Calculated properties

Calculations on Cr1 Rh2 Ti3 in Cmmm with r²SCAN yield an unscreened plasma frequency of 3.34 eV, a root-mean-square Fermi velocity of 4.19 ×10⁵ m/s, a resistivity–mean free path product (ρλ) of 20.1 ×10⁻¹⁶ Ω m², a minimum unscreened plasma frequency of 2.90 eV, a ħω_p (max) of 3.69 eV and a figure of merit ρλ along the optimal transport axis of 15.2 ×10⁻¹⁶ Ω m².

With r²SCAN, we obtain for Co1 Sc2 Zr1 in Pnma an unscreened plasma frequency of 1.98 eV, a root-mean-square Fermi velocity of 1.76 ×10⁵ m/s, a resistivity–mean free path product (ρλ) of 23.7 ×10⁻¹⁶ Ω m², a minimum unscreened plasma frequency of 1.71 eV, a ħω_p (max) of 2.40 eV and a figure of merit ρλ along the optimal transport axis of 16.9 ×10⁻¹⁶ Ω m².

Calculations on B2 C2 Ce1 in P4/mbm with r²SCAN yield an unscreened plasma frequency of 3.24 eV, a root-mean-square Fermi velocity of 3.40 ×10⁵ m/s, a resistivity–mean free path product (ρλ) of 19.4 ×10⁻¹⁶ Ω m², a minimum unscreened plasma frequency of 2.34 eV, a ħω_p (max) of 3.61 eV and a figure of merit ρλ along the optimal transport axis of 17.1 ×10⁻¹⁶ Ω m².

With r²SCAN, we obtain for Ir1 Ti1 V2 in F-43m an unscreened plasma frequency of 4.18 eV, a root-mean-square Fermi velocity of 4.11 ×10⁵ m/s, a resistivity–mean free path product (ρλ) of 12.3 ×10⁻¹⁶ Ω m² and a current spin polarisation P of -64 %.

Calculations on Ge3 Pt5 Sr2 in Ibam with r²SCAN yield an unscreened plasma frequency of 3.18 eV, a root-mean-square Fermi velocity of 4.45 ×10⁵ m/s, a resistivity–mean free path product (ρλ) of 23.3 ×10⁻¹⁶ Ω m², a minimum unscreened plasma frequency of 2.05 eV, a ħω_p (max) of 4.36 eV and a figure of merit ρλ along the optimal transport axis of 13.5 ×10⁻¹⁶ Ω m².

With r²SCAN, we obtain for Mg4InGa5 in P4/mmm an unscreened plasma frequency of 8.47 eV, a root-mean-square Fermi velocity of 12.2 ×10⁵ m/s, a resistivity–mean free path product (ρλ) of 8.84 ×10⁻¹⁶ Ω m², a minimum unscreened plasma frequency of 7.37 eV, a ħω_p (max) of 8.97 eV and a figure of merit ρλ along the optimal transport axis of 8.10 ×10⁻¹⁶ Ω m².

Calculations on PdPtAgAu in R3m with r²SCAN yield an unscreened plasma frequency of 5.86 eV, a root-mean-square Fermi velocity of 5.93 ×10⁵ m/s, a resistivity–mean free path product (ρλ) of 9.19 ×10⁻¹⁶ Ω m², a minimum unscreened plasma frequency of 4.69 eV, a ħω_p (max) of 6.37 eV and a figure of merit ρλ along the optimal transport axis of 7.29 ×10⁻¹⁶ Ω m².

With r²SCAN, we obtain for Dy1 Ir2 Si2 in P4/nmm an unscreened plasma frequency of 4.18 eV, a root-mean-square Fermi velocity of 5.15 ×10⁵ m/s, a resistivity–mean free path product (ρλ) of 15.5 ×10⁻¹⁶ Ω m², a minimum unscreened plasma frequency of 2.33 eV, a ħω_p (max) of 4.85 eV and a figure of merit ρλ along the optimal transport axis of 11.8 ×10⁻¹⁶ Ω m².

Calculations on Ag3 Au4 Pd2 in C2/m with r²SCAN yield an unscreened plasma frequency of 5.82 eV, a root-mean-square Fermi velocity of 9.14 ×10⁵ m/s, a resistivity–mean free path product (ρλ) of 14.1 ×10⁻¹⁶ Ω m², a minimum unscreened plasma frequency of 5.62 eV, a ħω_p (max) of 6.14 eV and a figure of merit ρλ along the optimal transport axis of 13.1 ×10⁻¹⁶ Ω m².

With r²SCAN, we obtain for Sc3ZrAg2 in P4/mmm an unscreened plasma frequency of 3.70 eV, a root-mean-square Fermi velocity of 3.62 ×10⁵ m/s, a resistivity–mean free path product (ρλ) of 13.5 ×10⁻¹⁶ Ω m², a minimum unscreened plasma frequency of 2.80 eV, a ħω_p (max) of 4.08 eV and a figure of merit ρλ along the optimal transport axis of 11.5 ×10⁻¹⁶ Ω m².

With r²SCAN, we obtain for Sc6CrRh5 in Immm an unscreened plasma frequency of 3.09 eV, a root-mean-square Fermi velocity of 4.82 ×10⁵ m/s, a resistivity–mean free path product (ρλ) of 27.0 ×10⁻¹⁶ Ω m², a minimum unscreened plasma frequency of 2.87 eV, a ħω_p (max) of 3.40 eV and a figure of merit ρλ along the optimal transport axis of 21.6 ×10⁻¹⁶ Ω m².

Calculations on Al2 Ni1 Tm1 in Cmcm with r²SCAN yield an unscreened plasma frequency of 4.05 eV, a root-mean-square Fermi velocity of 5.25 ×10⁵ m/s, a resistivity–mean free path product (ρλ) of 17.0 ×10⁻¹⁶ Ω m², a minimum unscreened plasma frequency of 3.21 eV, a ħω_p (max) of 4.94 eV and a figure of merit ρλ along the optimal transport axis of 11.8 ×10⁻¹⁶ Ω m².